According to LDA, CHf4O (space group I41md) has a density of states within about 0.4 eV of the Fermi level of 0.438 states/eV per atom. According to HSE06, Cu3NiRu2W2 (space group Cmmm) has a density of states within about 0.4 eV of the Fermi level of 0.505 states/eV per atom. According to HSE03, Cu8InSn2 (space group C2/m) has a density of states within about 0.4 eV of the Fermi level of 0.232 states/eV per atom. According to r2SCAN, Ag5Au5Pt2 (space group Pmmm) has a density of states within about 0.4 eV of the Fermi level of 0.342 states/eV per atom. At the optB88-vdW level, As2Bi3La6Sb (space group C2/m) (+2% biaxial strain in the (010) plane, other dimensions held) shows a density of states within about 0.4 eV of the Fermi level of 0.219 states/eV per atom. According to r2SCAN, Hf9Ni11 (space group I4/m) (at 2 GPa) has a density of states within about 0.4 eV of the Fermi level of 0.606 states/eV per atom. At the r2SCAN level, MoNbO8Ti2 (space group C222) (-4.5% biaxial strain in the (001) plane) (remark: doubtful: the average over energy may be far from the value at the Fermi level itself, and can even change the other way) shows a density of states within about 0.4 eV of the Fermi level of 0.223 states/eV per atom. According to LDA, Ba2CoCuN2 (space group Pmmm) has a density of states within about 0.4 eV of the Fermi level of 0.660 states/eV per atom and a largest spin moment on one atom of 0.689 μB. According to optPBE-vdW, AuCoNi2Se8 (space group C2/m) has a density of states within about 0.4 eV of the Fermi level of 0.491 states/eV per atom. According to LDA, Sc6Ru4FeCo (space group P4/mmm) (+3% uniaxial strain along [100]) has a density of states within about 0.4 eV of the Fermi level of 0.923 states/eV per atom, a spin polarisation near the Fermi level of -21.36 % and a largest spin moment on one atom of 1.495 μB. At the PBEsol level, Ni2NpPb2 (space group I4/mmm) shows a density of states within about 0.4 eV of the Fermi level of 2.116 states/eV per atom and a largest spin moment on one atom of 3.971 μB. At the HSE12s level, AlHfN3Nb (space group P-3m1) (P-3m1 order with 0% unlike pairs) shows a density of states within about 0.4 eV of the Fermi level of 0.234 states/eV per atom.